With HSE06 hybrid DFT, we obtain for Ba3CaTi4O10 (space group #139) a computed E_gap of 0.00 eV. Calculations on BaSrMnVO6 (space group #216) with DFT (PBEsol) yield a theoretical density of 6.257 g/cc, an average distance from each atom to its closest neighbor of 2.078 angstrom, a length of lattice vector a of 7.680 angstrom and a mean distance between the manganese site and the 6 closest atoms of 1.923 angstrom.